compound & symmetry & system & theory & frequency of the lowest Γ-point optical mode (negative values denote imaginary frequencies) [cm⁻¹] \\
\hline
δ′-niobium(III) nitride & P63/mmc & under biaxial strain of +1% in the (0001) plane & SevenNet-0 (machine-learned potential) & 109.8 \\